{"compound": "A-type La2O3", "system": "pair made of an O monovacancy and a substitutional Hf impurity at the La site, charge 0, spin 1/2, on the O site with 4 La at a mean 2.39 Å, about Cs symmetry, nucleus: La with 7 O at 2.37 to 2.88 Å, 3.75 Å from the atom with the most spin, mean of 2 alike", "method": "DFT-HSE06", "remark": "hardly checked against measurements for such a metal; this charge is never the stable one; the orbital term is left out, and may be large; the isotropic part lacks core polarization", "isotropic hyperfine constant a_iso of ¹³⁹La [MHz]": -14.3, "axial component T of the ¹³⁹La A-tensor (A∥ = a_iso + 2T) [MHz]": 2.24}